PBE gives neutral interstitial Be in BeLaSbO in #129 (32-atom host supercell, chemical potentials taken from the elemental phases) an energy of formation of 1.89 eV.
PW91 predicts that a neutral vacant C site (site 5 of 6) in ordered Sn0.5Si0.5C in #156 (36-atom host supercell, chemical potentials taken from the elemental phases) (remark: doubtful: it includes the strain energy of another functional's geometry) has an energy of formation of 2.57 eV.